Computed values

1. NbMo (110) (Pm-3m), t_film = 13.6 Å: WC (remark: doubtful: it includes the strain energy of another functional's geometry) surface energy 2.94 J/m²
2. Y4ScSiTe5 (C2/m): DFT (PBEsol) calculated band gap 0.00 eV
3. PdNiZn5 (P4/mmm), Au substituting for Zn (14-fold site), 1 in 20: hybrid DFT (HSE06) density of states within about 0.4 eV of the Fermi level 0.291 states/eV per atom
4. sodium copper trifluoride (Pnma): DFT (PBEsol) (remark: doubtful: it relaxed to a cell whose proportions differ from the given one's by over 8%) bulk modulus 76 GPa
5. FeCoPt4Ni2 (100) (I4/mmm), t_film = 5.7 Å: hybrid DFT (HSE06) (remark: doubtful: the cells may be in different spin or electronic states, so their differences needn't come from the stated change) magnetic moment 1.21 μB per atom
6. Zr5Co2Ga (I4/mcm): r2SCAN+SOC density of states within about 0.4 eV of the Fermi level 0.997 states/eV per atom
7. tin(II) sulfide (P21/m): r2SCAN+rVV10 onset of strong absorption (10 per μm) 1.356 eV, reflectance at 589 nm 46.76 %, refractive index at 589 nm 4.708, extinction coefficient at 589 nm 1.670, refractive index at 193 nm 1.285, extinction coefficient at 193 nm 2.128; vs measured: SnS (orthorhombic): refractive index = 3.6 (single crystal, infrared, extrapolated to zero wavelength, excluding lattice and free-carrier parts, infrared reflection)
8. TiCo4Ge6 (I-42m), (100) surface, 9.1 Å film: DFT (r2SCAN) work function 4.52 eV
9. Cd4HgZnS6 (P3m1), neutral Cd vacancy (V_Cd) (site 4 of 4), supercell size: 36 atoms: DD-r2SCANH (remark: doubtful) net spin moment of the cell 0.500 μB, largest spin moment on one atom 0.113 μB
10. Fe4ZnGa (110) (C2/m), t_film = 14.0 Å: DFT (PBEsol) work function 4.21 eV
11. Sr2RuGa3 (P63/mmc), neutral Sr vacancy (V_Sr), 36-atom supercell, elemental reference states: optB88-vdW (remark: doubtful: it includes the strain energy of another functional's geometry) formation energy 1.52 eV
12. Ni2Al (Pnma): PET-OMat-S (machine-learned potential) formation energy -0.52 eV per atom
13. reidite (zirconium orthosilicate) (I41/a), Au dopant on a Zr site (Au_Zr), with 25% gold: AM05 net spin moment of the cell 1 μB, largest spin moment on one atom 0.376 μB
14. PtCuAl6 (P4/mmm), neutral Al-on-Pt antisite defect (Al_Pt), supercell size: 32 atoms: DFT (PBEsol) density of states within about 0.4 eV of the Fermi level 0.317 states/eV per atom
15. L12 CrPt3, Co dopant on a Pt site (Co_Pt), on 1 of 24 sublattice sites: DFT (PBEsol) (remark: doubtful) lattice constant a 3.851 Å, mean distance from the doped site to its 12 nearest neighbours 2.677 Å, change in volume per atom -0.859 %
16. K2TlBr3 (010) (Immm), t_film = 9.8 Å: hybrid DFT (HSE06) electron affinity 1.56 eV
17. Si5GeC4 (Imm2): DFT (LDA) formation energy 0.00 eV per atom
18. MgIr2O6 (P42/mnm): DFT (PBEsol) elastic constant C33 438.6 GPa, elastic constant C44 96.66 GPa, Poisson's ratio (Hill average) 0.323
19. YCuSi (P63/mmc), Ge substituting for Si, 1 in 8: DFT (r2SCAN) substitution energy -0.09 eV
20. α-PbCl2-type manganese difluoride (001), t_film = 13.7 Å: r2SCAN+rVV10 (remark: not the ground state) ionization energy 6.03 eV
21. YGe3 (Cmcm), (110) surface, 11.8 Å film: DFT (r2SCAN) surface energy 1.14 J/m²
22. Ti2MoAu (P4/mmm), (110) surface, 6.8 Å film: hybrid DFT (HSE06) (remark: doubtful: it includes the strain energy of another functional's geometry) surface energy 2.12 J/m²
23. Ba2Cu2O3 (100) (C2/m), t_film = 12.9 Å: hybrid DFT (HSE06) mean distance to the nearest neighbour 1.984 Å, distance between the film's outermost nuclei 10.48 Å, shortest distance between two atoms 1.769 Å
24. NbIr, thin film exposing the (001) face, around 10 Å in thickness: DFT (r2SCAN) (remark: doubtful) work function 3.99 eV
25. Bi3GaO6 (001) (P21/c), t_film = 12.2 Å: hybrid DFT (HSE06) (remark: doubtful: it includes the strain energy of another functional's geometry) surface energy 0.46 J/m²
26. TiNbZn2 (P4/mmm), neutral interstitial C atom (C_i), supercell size: 32 atoms: r2SCAN+SOC density of states within about 0.4 eV of the Fermi level 0.599 states/eV per atom
27. trigonal BaSi2 (P-3m1), (11-20) surface, 10.1 Å film: hybrid DFT (HSE06) density of states within about 0.2 eV of the Fermi level 0.195 states/eV per atom
28. Ta3W3Mo2 (Amm2), Bi dopant on a Ta site (Bi_Ta) (next to 2 Mo, 2 Ta and 4 W), on 1 of 12 sublattice sites: DFT (r2SCAN) substitution energy 3.31 eV
29. ordered ZnTe0.2S0.4Se0.4 (P1): PET-MAD-S 1.6 (machine-learned potential) transverse speed of sound in a polycrystal 2.455 km/s, elastic Debye temperature 289.1 K
30. W3Mo (I4/mmm), (100) surface, 4.5 Å film: DFT (r2SCAN) surface energy 3.25 J/m²
31. WSTe (R3m), sheet, 1 layer: MGGAC hole mass (harmonic mean over directions) 3.108 m_e
32. TiAlPt10P2 (I4/mmm): revTPSS (remark: doubtful: it includes the strain energy of another functional's geometry) formation energy -0.63 eV per atom